Computed values

mBEEF gives EuZn2SiGe (Cmcm) (remark: doubtful: it includes the strain energy of another functional's geometry) a ΔH_mix relative to EuZn2Si2 (I4/mmm) and EuZn2Ge2 (I4/mmm) of 9.146 meV/atom.